Within PBEsol ΔSCF on r2SCAN+rVV10 geometries, a B atom (in BH3; bonded to 3 H, and to C and Si of the surface) of reacted BH3 (turned into CH6B (with CH3 from the slab, on Si)) on α-cristobalite SiO2(101) with 2.4 OSiMe3 and 2.4 OH per nm² (coverage 0.61 per nm²) (remark: its lab check passed, but had no case like this; one of several forms of this termination; other products may be lower) is found to have a B 1s core ionization energy (relative to the vacuum level of the surface with no adsorbate, calibrated using one experimental peak) of 194.25 eV.
A B atom (in B2H5; bonded to 3 H and B, and to 3 W of the surface) of the adsorbed product of the step B2H6 → H* + B2H5* (B2H6 dissociates at its B-H bond) on adsorbate-free W(110) (coverage 0.88 per nm²) was studied in RPBE ΔSCF on r2SCAN+rVV10 geometries (remark: its lab check passed, but had no case like this; the product may have lower forms), where its B 1s core-level binding energy relative to EF (calibrated against one experimental peak) equals 190.00 eV.
Within PBEsol ΔSCF on r2SCAN+rVV10 geometries, a B atom (bonded to 3 H, and to 3 Mo of the surface) of intact adsorbed BH3 on adsorbate-free Mo(110) (coverage 0.89 per nm²) (remark: its lab check passed, but had no case like this) is found to have a B 1s core-level binding energy relative to EF (calibrated against one experimental peak) of 188.63 eV.
Within r2SCAN ΔSCF on r2SCAN+rVV10 geometries, a B atom (in BCl2; bonded to 2 Cl, and to F of the surface) of reacted BCl3 (split into BCl2F (with F from the slab, with no bond to the surface) and Cl (on Si)) on Si(111), with one F on each top Si atom (coverage 0.87 per nm²) (remark: its lab check passed, but had no case like this; an idealized termination; other products may be lower) is found to have a B 1s core ionization energy (relative to the vacuum level of the surface with no adsorbate, calibrated using one experimental peak) of 199.90 eV.